Computed values

1. second transition state in the aqueous cleavage of the Si-P bond of SiF3-PH2 (a cluster model of phosphorus-doped silicon) by HF2⁻, 3 further explicit waters, etchant at 1 mol/L, associative path; at this point: Si-F forms and H transfer: ωB97M-V/SMD//B3LYP-D4 Wiberg bond index of the Si–P bond to the leaving group 0.80, IAO-derived charge of the silicon center 1.79 e, IAO charge q(P) of the leaving atom -0.24 e, forming-bond Si–F Wiberg index 0.14